r2SCAN predicts that V<sub>5</sub>W<sub>2</sub>Mo (I4/mmm) has a Fermi-level DOS projected onto V 3d orbitals (per eV per V atom) of 1.11, a Fermi-level DOS projected onto W 5d orbitals (per eV per W atom) of 0.65 and a Fermi-level DOS projected onto Mo 4d orbitals (per eV per Mo atom) of 0.50.